Simulation summary

## antiferrodistortive strontium titanate, Ru_Ti, charge 0, spin 1, about C1 symmetry, nucleus: Sr with 12 O at 2.65 to 2.87 Å, 3.39 Å from the atom with the most spin
PBEsol on HSE06 geometries results
remark: some of the distortion may be the host's own; the sign means little, as η is near 1
quadrupole coupling eQVzz/h of ⁸⁷Sr: 2.43 MHz

## monoclinic HfO2 (space group P21/c), N on O's site next to Sr on Hf's site, charge +2, spin 1/2, on the O site with 3 Hf at a mean 2.08 Å, about C1 symmetry, nucleus: Sr with 7 O at 2.27 to 3.03 Å and 1 N at 2.99 Å, part of the defect, 2.99 Å from the atom with the most spin
DD-PBE0 on HSE06 geometries results
quadrupole coupling eQVzz/h of ⁸⁷Sr: 135 MHz
net spin on the atom (in its Voronoi cell): 0.001 electrons

## HZO (space group Pc, no. 7), Sc_Hf–Sr_Hf complex, polar orthorhombic phase, Hf and Zr in alternate (001) planes, charge 0, spin 1/2, about C1 symmetry, nucleus: Sr with 8 O at 2.32 to 3.12 Å, part of the defect, 2.32 Å from the atom with the most spin
r2SCAN on HSE06 geometries results
remark: a lower, rearranged state exists
quadrupole coupling eQVzz/h of ⁸⁷Sr: 56.1 MHz
net spin on the atom (in its Voronoi cell): 0.021 electrons

## monoclinic zirconia (space group P2₁/c, no. 14), Nb_Zr–Sr_Zr complex, charge -2, spin 1/2, about C1 symmetry, nucleus: Sr with 7 O at 2.29 to 2.48 Å, part of the defect, 3.34 Å from the atom with the most spin
HSE results
quadrupole coupling eQVzz/h of ⁸⁷Sr: 40.8 MHz
field-gradient asymmetry η: 0.63
net spin on the atom (in its Voronoi cell): 0.000 electrons